Computed values

| Crystal | Space group | Method | Calculated least direct gap [eV] | Calculated band gap with spin-orbit coupling [eV] | experiment |
|---|---|---|---|---|---|
| In2Se3 | #12 | HSE06 | 1.01 | 0.91 | In2Se3 (phase not stated): smallest direct gap 1.42 eV (direct), band gap 1.3 eV |